Computed values

Si(100)-(2×1), with one F on each dimer atom, etch step (*O)2(*SiF)SiF + HF(g) → (*O)(*SiF)SiF2 + *OH (HF breaking the Si-O back bond; O inserted in two of its back bonds), 1.18 nm² cell
functional: HSE06-D3(BJ)//r2SCAN+rVV10 with a ωB97M-V cluster correction
remark: r2SCAN+rVV10 missed its lab check on barriers
reaction barrier measured from the adsorbed initial state: 0.90 eV
energy of the transition state with respect to the infinitely separated reactants: 0.64 eV
reverse activation energy: 1.10 eV
overall energy barrier (largest rise from any state to a later one): 0.90 eV